Calculated properties

With HSE06 hybrid DFT, we obtain for V8Pt (space group I4/mmm) a computed band gap of 0.0 eV. Calculations on intermetallic Au2AgCu2Ga2 (space group C2/m, #12) with HSE06 hybrid DFT yield a computed band gap of 0.0 eV. Calculations on Sc2S2Te (space group Immm, #71) with QSGW yield a computed band gap of 2.3 eV. With GGA-PBEsol, we obtain for RuIrNi3Al5 (space group Cm) a computed band gap of 0.0 eV. With HSE12+SOC, we obtain for Ag5Zn4Al (space group P4/mmm) a computed band gap of 0.0 eV. With B3LYP, we obtain for Ba2Li2STeF2 (space group P4mm) a computed band gap of 4.1 eV. With r²SCAN+D3(BJ), we obtain for CH3N3O2Se (space group P-1, #2) a computed band gap of 3.8 eV. Calculations on iridium boride (Ir2B3) (space group P63/mmc, #194) with r2SCAN meta-GGA yield a computed band gap of 0.0 eV.